Simulation summary

According to LAK + Boltzmann transport with a constant mean free path, CaZnSi (P63/mmc) (at the r2SCAN equilibrium geometry) (remark: the same calculation in r2SCAN missed its lab check; the mean Hall coefficient's sign depends on the scattering that is assumed) has an ordinary weak-field Hall coefficient at 295 K (negative if electron-like) (field along a) of -105 ×10⁻¹⁰ m³/C, an ordinary weak-field Hall coefficient at 295 K (negative if electron-like) (field along c) of 75.9 ×10⁻¹⁰ m³/C and an ordinary weak-field Hall coefficient at 295 K (negative if electron-like) (averaged over directions) of -44.6 ×10⁻¹⁰ m³/C.

At the PBEsol + Boltzmann transport with a constant mean free path level, Pd15P2 (R-3) (at the r2SCAN equilibrium geometry) (remark: the same calculation in r2SCAN missed its lab check; the mean Hall coefficient's sign depends on the scattering that is assumed) shows an ordinary weak-field Hall coefficient at 295 K (negative if electron-like) (field along a) of 0.927 ×10⁻¹⁰ m³/C, an ordinary weak-field Hall coefficient at 295 K (negative if electron-like) (field along c) of -2.53 ×10⁻¹⁰ m³/C and an ordinary weak-field Hall coefficient at 295 K (negative if electron-like) (averaged over directions) of -0.225 ×10⁻¹⁰ m³/C.

According to HSE06 + Boltzmann transport with a constant mean free path, Al2NiSc (Cmcm) (r2SCAN structure, axes a < c < b) (remark: the same calculation in r2SCAN missed its lab check; a component's sign depends on the scattering that is assumed; so anisotropic that a polycrystal's value can lie far from the mean) has an ordinary weak-field Hall coefficient at 295 K (negative if electron-like) (field along a) of 1.37 ×10⁻¹⁰ m³/C, an ordinary weak-field Hall coefficient at 295 K (negative if electron-like) (field along b) of 3.92 ×10⁻¹⁰ m³/C, an ordinary weak-field Hall coefficient at 295 K (negative if electron-like) (field along c) of 1.41 ×10⁻¹⁰ m³/C and an ordinary weak-field Hall coefficient at 295 K (negative if electron-like) (averaged over directions) of 2.23 ×10⁻¹⁰ m³/C.

At the HSE06 + Boltzmann transport with a constant relaxation time level, TiNi2Cu (Pmmn) (r2SCAN-relaxed structure, a < c < b) (remark: the same calculation in r2SCAN missed its lab check on Hall coefficients for a constant mean free path; so anisotropic that a polycrystal's value can lie far from the mean) shows an ordinary weak-field Hall coefficient at 295 K (negative if electron-like) (field along a) of 2.40 ×10⁻¹⁰ m³/C, an ordinary weak-field Hall coefficient at 295 K (negative if electron-like) (field along b) of -1.05 ×10⁻¹⁰ m³/C, an ordinary weak-field Hall coefficient at 295 K (negative if electron-like) (field along c) of 0.452 ×10⁻¹⁰ m³/C and an ordinary weak-field Hall coefficient at 295 K (negative if electron-like) (averaged over directions) of 0.604 ×10⁻¹⁰ m³/C.

According to r2SCAN + SOC + Boltzmann transport with a constant mean free path, La2Rh7 (R-3m) (r2SCAN structure) (remark: the same calculation in r2SCAN missed its lab check; so anisotropic that a polycrystal's value can lie far from the mean) has an ordinary weak-field Hall coefficient at 295 K (negative if electron-like) (field along a) of 0.750 ×10⁻¹⁰ m³/C, an ordinary weak-field Hall coefficient at 295 K (negative if electron-like) (field along c) of 1.92 ×10⁻¹⁰ m³/C and an ordinary weak-field Hall coefficient at 295 K (negative if electron-like) (averaged over directions) of 1.14 ×10⁻¹⁰ m³/C.

According to r2SCAN + SOC + Boltzmann transport with a constant relaxation time, NaCl-type YTe (at the r2SCAN equilibrium geometry) (remark: the same calculation in r2SCAN missed its lab check on Hall coefficients for a constant mean free path; without dispersion, so weakly bound layers or chains may lie too far apart; the lattice has imaginary phonons at 295 K in one or more functionals) has an ordinary weak-field Hall coefficient at 295 K (negative if electron-like) of -2.84 ×10⁻¹⁰ m³/C.

According to LAK + Boltzmann transport with a constant mean free path, MoSn2 (P6222) (at the r2SCAN equilibrium geometry) (remark: the same calculation in r2SCAN missed its lab check; so anisotropic that a polycrystal's value can lie far from the mean) has an ordinary weak-field Hall coefficient at 295 K (negative if electron-like) (field along a) of 13.2 ×10⁻¹⁰ m³/C, an ordinary weak-field Hall coefficient at 295 K (negative if electron-like) (field along c) of -9.30 ×10⁻¹⁰ m³/C and an ordinary weak-field Hall coefficient at 295 K (negative if electron-like) (averaged over directions) of 5.71 ×10⁻¹⁰ m³/C.

According to r2SCAN + SOC + Boltzmann transport with a constant mean free path, Ba3Al2Sn2 (Immm) (r2SCAN structure, axes a < b < c) (remark: the same calculation in r2SCAN missed its lab check; the mean Hall coefficient's sign depends on the scattering that is assumed; so anisotropic that a polycrystal's value can lie far from the mean) has an ordinary weak-field Hall coefficient at 295 K (negative if electron-like) (field along a) of 11.6 ×10⁻¹⁰ m³/C, an ordinary weak-field Hall coefficient at 295 K (negative if electron-like) (field along b) of -35.3 ×10⁻¹⁰ m³/C, an ordinary weak-field Hall coefficient at 295 K (negative if electron-like) (field along c) of -3.33 ×10⁻¹⁰ m³/C and an ordinary weak-field Hall coefficient at 295 K (negative if electron-like) (averaged over directions) of -9.01 ×10⁻¹⁰ m³/C.

According to PBEsol + Boltzmann transport with a constant mean free path, L21 ScCu2In (at the r2SCAN equilibrium geometry) (remark: the same calculation in r2SCAN missed its lab check; the mean Hall coefficient's sign depends on the scattering that is assumed) has an ordinary weak-field Hall coefficient at 295 K (negative if electron-like) of 1.61 ×10⁻¹⁰ m³/C.

According to r2SCAN + SOC + Boltzmann transport with a constant mean free path, Zr2SbP (P63/mmc) (at the r2SCAN equilibrium geometry) (remark: the same calculation in r2SCAN missed its lab check) has an ordinary weak-field Hall coefficient at 295 K (negative if electron-like) (field along a) of -17.3 ×10⁻¹⁰ m³/C, an ordinary weak-field Hall coefficient at 295 K (negative if electron-like) (field along c) of -7.53 ×10⁻¹⁰ m³/C and an ordinary weak-field Hall coefficient at 295 K (negative if electron-like) (averaged over directions) of -14.1 ×10⁻¹⁰ m³/C.

At the PBEsol + Boltzmann transport with a constant mean free path level, K4Au7Ge2 (R-3m) (at the r2SCAN equilibrium geometry) (remark: the same calculation in r2SCAN missed its lab check) shows an ordinary weak-field Hall coefficient at 295 K (negative if electron-like) (field along a) of -4.07 ×10⁻¹⁰ m³/C, an ordinary weak-field Hall coefficient at 295 K (negative if electron-like) (field along c) of -21.4 ×10⁻¹⁰ m³/C and an ordinary weak-field Hall coefficient at 295 K (negative if electron-like) (averaged over directions) of -9.84 ×10⁻¹⁰ m³/C.

At the r2SCAN + Boltzmann transport with a constant mean free path level, L12 ScIn3 (at the r2SCAN equilibrium geometry) (remark: this method missed its lab check) shows an ordinary weak-field Hall coefficient at 295 K (negative if electron-like) of -1.64 ×10⁻¹⁰ m³/C.

According to r2SCAN + Boltzmann transport with a constant mean free path, LaTe2 (Pma2) (r2SCAN cell and atomic positions, with c > a > b) (remark: this method missed its lab check; without dispersion, so weakly bound layers or chains may lie too far apart; its Fermi surface is small, so slight doping could change this greatly; so anisotropic that a polycrystal's value can lie far from the mean) has an ordinary weak-field Hall coefficient at 295 K (negative if electron-like) (field along a) of -1130 ×10⁻¹⁰ m³/C, an ordinary weak-field Hall coefficient at 295 K (negative if electron-like) (field along b) of -640 ×10⁻¹⁰ m³/C, an ordinary weak-field Hall coefficient at 295 K (negative if electron-like) (field along c) of 443 ×10⁻¹⁰ m³/C and an ordinary weak-field Hall coefficient at 295 K (negative if electron-like) (averaged over directions) of -443 ×10⁻¹⁰ m³/C.

According to LAK + Boltzmann transport with a constant mean free path, BaSi2 (P6/mmm) (r2SCAN structure) (remark: the same calculation in r2SCAN missed its lab check; the lattice has imaginary phonons at 295 K in one or more functionals; so anisotropic that a polycrystal's value can lie far from the mean) has an ordinary weak-field Hall coefficient at 295 K (negative if electron-like) (field along a) of -1.02 ×10⁻¹⁰ m³/C, an ordinary weak-field Hall coefficient at 295 K (negative if electron-like) (field along c) of -1.54 ×10⁻¹⁰ m³/C and an ordinary weak-field Hall coefficient at 295 K (negative if electron-like) (averaged over directions) of -1.20 ×10⁻¹⁰ m³/C.

At the LAK + Boltzmann transport with a constant mean free path level, Ca7Tl3N2 (Cmmm) (structure optimized with r2SCAN, axes chosen so that b > a > c) (remark: the same calculation in r2SCAN missed its lab check; a component's sign depends on the scattering that is assumed; may not be converged; so anisotropic that a polycrystal's value can lie far from the mean) shows an ordinary weak-field Hall coefficient at 295 K (negative if electron-like) (field along a) of -0.425 ×10⁻¹⁰ m³/C, an ordinary weak-field Hall coefficient at 295 K (negative if electron-like) (field along b) of 0.390 ×10⁻¹⁰ m³/C, an ordinary weak-field Hall coefficient at 295 K (negative if electron-like) (field along c) of 13.6 ×10⁻¹⁰ m³/C and an ordinary weak-field Hall coefficient at 295 K (negative if electron-like) (averaged over directions) of 4.52 ×10⁻¹⁰ m³/C.

According to r2SCAN + Boltzmann transport with a constant relaxation time, LaMg2Ni (Cmcm) (r2SCAN structure, axes a < c < b) (remark: this method missed its lab check on Hall coefficients for a constant mean free path; a component's sign depends on the scattering that is assumed; so anisotropic that a polycrystal's value can lie far from the mean) has an ordinary weak-field Hall coefficient at 295 K (negative if electron-like) (field along a) of 7.89 ×10⁻¹⁰ m³/C, an ordinary weak-field Hall coefficient at 295 K (negative if electron-like) (field along b) of -0.745 ×10⁻¹⁰ m³/C, an ordinary weak-field Hall coefficient at 295 K (negative if electron-like) (field along c) of -6.73 ×10⁻¹⁰ m³/C and an ordinary weak-field Hall coefficient at 295 K (negative if electron-like) (averaged over directions) of 0.139 ×10⁻¹⁰ m³/C.

According to LAK + Boltzmann transport with a constant mean free path, CsCl-type LiAg (Pm-3m) (r2SCAN structure) (remark: the same calculation in r2SCAN missed its lab check) has an ordinary weak-field Hall coefficient at 295 K (negative if electron-like) of -1.20 ×10⁻¹⁰ m³/C.

At the LAK + Boltzmann transport with a constant mean free path level, inverse perovskite Ba3PbO (Pm-3m) (at the r2SCAN equilibrium geometry) (remark: the same calculation in r2SCAN missed its lab check; without dispersion, so weakly bound layers or chains may lie too far apart; its Fermi surface is small, so slight doping could change this greatly; it has a gap, or nearly one, in some functional, so may be no metal; the mean Hall coefficient's sign depends on the scattering that is assumed; may not be converged) shows an ordinary weak-field Hall coefficient at 295 K (negative if electron-like) of -407 ×10⁻¹⁰ m³/C.

According to LAK + Boltzmann transport with a constant relaxation time, spinel CuCo2S4 (at the r2SCAN equilibrium geometry) (remark: the same calculation in r2SCAN missed its lab check on Hall coefficients for a constant mean free path) has an ordinary weak-field Hall coefficient at 295 K (negative if electron-like) of 6.19 ×10⁻¹⁰ m³/C.

According to PBEsol + Boltzmann transport with a constant mean free path, La2Zn5Pb (Cmcm) (r2SCAN structure, axes a < c < b) (remark: the same calculation in r2SCAN missed its lab check; a component's sign depends on the scattering that is assumed; so anisotropic that a polycrystal's value can lie far from the mean) has an ordinary weak-field Hall coefficient at 295 K (negative if electron-like) (field along a) of -4.08 ×10⁻¹⁰ m³/C, an ordinary weak-field Hall coefficient at 295 K (negative if electron-like) (field along b) of 1.68 ×10⁻¹⁰ m³/C, an ordinary weak-field Hall coefficient at 295 K (negative if electron-like) (field along c) of -1.81 ×10⁻¹⁰ m³/C and an ordinary weak-field Hall coefficient at 295 K (negative if electron-like) (averaged over directions) of -1.40 ×10⁻¹⁰ m³/C.

According to r2SCAN + Boltzmann transport with a constant relaxation time, Li2Sr3 (P42/mnm) (at the r2SCAN equilibrium geometry) (remark: this method missed its lab check on Hall coefficients for a constant mean free path; the structure isn't fully relaxed; the mean Hall coefficient's sign depends on the scattering that is assumed) has an ordinary weak-field Hall coefficient at 295 K (negative if electron-like) (field along a) of 4.89 ×10⁻¹⁰ m³/C, an ordinary weak-field Hall coefficient at 295 K (negative if electron-like) (field along c) of -10.9 ×10⁻¹⁰ m³/C and an ordinary weak-field Hall coefficient at 295 K (negative if electron-like) (averaged over directions) of -0.367 ×10⁻¹⁰ m³/C.

According to PBEsol + Boltzmann transport with a constant relaxation time, Lu3Os (Pnma) (r2SCAN structure, axes c < a < b) (remark: the same calculation in r2SCAN missed its lab check on Hall coefficients for a constant mean free path) has an ordinary weak-field Hall coefficient at 295 K (negative if electron-like) (field along a) of -4.02 ×10⁻¹⁰ m³/C, an ordinary weak-field Hall coefficient at 295 K (negative if electron-like) (field along b) of -9.33 ×10⁻¹⁰ m³/C, an ordinary weak-field Hall coefficient at 295 K (negative if electron-like) (field along c) of -6.13 ×10⁻¹⁰ m³/C and an ordinary weak-field Hall coefficient at 295 K (negative if electron-like) (averaged over directions) of -6.49 ×10⁻¹⁰ m³/C.

According to HSE06 + Boltzmann transport with a constant mean free path, Heusler LiAg2In (at the r2SCAN equilibrium geometry) (remark: the same calculation in r2SCAN missed its lab check) has an ordinary weak-field Hall coefficient at 295 K (negative if electron-like) of 0.648 ×10⁻¹⁰ m³/C.

According to LAK + Boltzmann transport with a constant relaxation time, La4C5Cl2 (C2/m) (r2SCAN-optimized geometry with lattice parameters b < c < a) (remark: the same calculation in r2SCAN missed its lab check on Hall coefficients for a constant mean free path) has an ordinary weak-field Hall coefficient at 295 K (negative if electron-like) (averaged over directions) of -8.28 ×10⁻¹⁰ m³/C.